Computed values

With r²SCAN with HSE06 band edges, we obtain for Gd_Be in wurtzite BeO (remark: the host's gap may be too narrow; the carriers may be the host's own; this method missed its lab check; 4f levels left out) a (0/+) donor level above the valence band of 7.81 eV and a donor ionization energy (0/+) of 1.76 eV.
Calculations on Mo_Bi in paraguanajuatite (Bi2Se3) with G0W0@r²SCAN + r²SCAN+rVV10 relaxation energies (remark: spin-orbit coupling matters here, and is left out; less sure for a partly filled d or f shell; a charge may not be stable; not converged with the cell's size; not checked against measurements) yield a (2+/3+) triple donor level above the valence band of 0.18 eV.
With rev-vdW-DF2, we obtain for an adatom of Zr on free-standing monolayer ZrNCl (β) (remark: depends on the cell's size; the same atoms are lower as another defect; its spin or shape changed in this method; such values missed their lab check) a (+/2+) double donor level above the valence band of 0.92 eV, a (+/2+) double donor level below the conduction band of 0.99 eV and a Fermi-level position of the +2/+1 charge-state transition, with the vacuum level as zero of -5.96 eV.
With DD-PBE0 on r²SCAN geometries, we obtain for an Ba atom inserted into amorphous Si2N2O (energetically preferred site of each cell, arithmetic mean over cells) (remark: not checked against measurements; a learned potential made the glass; the guest binds to a flaw of the glass in some cells; a charge between them is left out, as it didn't stay on the guest) a (0/2+) transition level above the valence band of 3.04 eV.
With r²SCAN with HSE06 band edges + a polaron self-interaction correction, we obtain for Bi_Zn in MgZn7Se8 (space group F-43m) (ordered alloy, Wyckoff position 4b, coordinated by 4 Se at an average distance of 2.47 Å) (remark: spin-orbit coupling matters here, and is left out; the host's gap may be too narrow) a (0/+) donor level above the valence band of 1.98 eV and a donor ionization energy (0/+) of 0.52 eV.
Calculations on Na on Al's site in MgAl2O4 spinel (space group Fd-3m) with HSE06 (remark: the host's gap may be too narrow) yield a (0/+) donor level above the valence band of 0.45 eV, a donor ionization energy (0/+) of 6.73 eV, an acceptor ionization energy (-/0) of 1.30 eV and a (-/0) acceptor level below the conduction band of 5.88 eV.
Calculations on an extra Fe atom in hydrogenated amorphous silicon nitride (SiN:H) with 20% H (mean over cells' lowest sites) with PBEsol on r²SCAN geometries (remark: not checked against measurements; the glass is a bond-switching model; the guest binds to a flaw of the glass in some cells) yield a (+/2+) double donor level above the valence band of 0.91 eV.
With r2SCAN, we obtain for the (Hf_Al–Ga_Al) defect complex in sapphire (Al2O3) (ground-state structure at each charge state q) (remark: not checked against measurements) a (-/+) transition level above the valence band of 5.37 eV, a pressure derivative of the (+1/-1) level position above the valence-band maximum of 26 meV/GPa and a d[EC − ε(+1/-1)]/dP of 24 meV/GPa.